Simulation summary

With GGA-PBEsol, we obtain for Ti5Cu3Pt2 (space group P3m1) a volume of 14.7 Å3/atom.
Calculations on BeCdSiO4 (space group I-4) with evGW0@r2SCAN yield a calculated minimum direct energy gap of 6.326 eV.
With HSE06+D3(BJ), we obtain for C9H7As3 (space group P-1) a volume of 13.6 Å3/atom.
Calculations on Rb2AgCrI6 (space group P-3m1) (spins ferromagnetic) with GGA-PBEsol yield a total magnetic moment per atom of 0.30 μB per atom.
With r2SCAN+D3(BJ), we obtain for tetragonal IOSb (space group No. 129) a lowest photon energy hν with α ≥ 10 μm⁻¹ of 2.516 eV, a reflectance (589 nm) of 30.38 %, a refractive index n (λ = 589 nm) of 3.456, a k at 589 nm of 0.024, a refractive index n (λ = 193 nm) of 1.129 and a k at 193 nm of 1.981.
With PET-MAD-S 1.6 (machine-learned potential), we obtain for rhombohedral GeH₆Sr (space group No. 166) a K0 of 38 GPa.
Calculations on HfSn4S8Se2 (space group C2/m) with r2SCAN+D3(BJ) yield a CBM effective mass of 0.96 mₑ.
Calculations on tetragonal BrCl₃Cs₃INa₂ (space group No. 119) with r²SCAN yield a ΔEf of -1.97 eV per atom.
With PET-OMat-S (machine-learned potential), we obtain for Ag5Sn (space group R32) a lowest optical phonon frequency at Γ (imaginary shown as negative) of 61.45 1/cm.
With HSE, we obtain for Rh5CoAl6 (space group Cmmm) a volume of 12.8 Å3/atom.
With r²SCAN, we obtain for kotulskite (PdTe) (space group P63/mmc) an electronic DOS in a window of about ±0.2 eV centered on the Fermi energy of 0.517 states/eV per atom, an average vF of 5.780 10⁵ m/s, a G_VRH of 19.19 GPa, an E_VRH of 54.28 GPa, a C11 of 137.6 GPa and a C12 of 104.9 GPa.
Calculations on TaMnIrNi (space group Pmmm) with r²SCAN yield an electronic DOS in a window of about ±0.2 eV centered on the Fermi energy of 0.502 states/eV per atom, an average vF of 4.152 10⁵ m/s, a spin polarisation in the vicinity of the Fermi level of -75.22 % and a highest spin moment of any atom of 3.172 μ_B.
Calculations on triclinic HgSn₂Te₅Zn₂ (space group No. 1) with HSE (remark: doubtful: it includes the strain energy of another functional's geometry) yield a ΔEf of -0.28 eV per atom.
Calculations on AlB2-type B₂Hf (space group No. 191) with HSE (remark: doubtful: it includes the strain energy of another functional's geometry) yield a ΔEf of -1.12 eV per atom. In the lab, B2Hf (P6/mmm) shows a formation enthalpy of -80 kcal/mol, or -1.16 eV/atom (298 K).
Calculations on orthorhombic C₃Ge₃Si₂ (space group No. 42) with MACE-MPA-0 (machine-learned potential) yield a volume of 13.8 Å3/atom.
Calculations on Ba3FeNb2O9 (space group P-3m1) with GGA-PBEsol yield a total magnetic moment per atom of 0.27 μB per atom.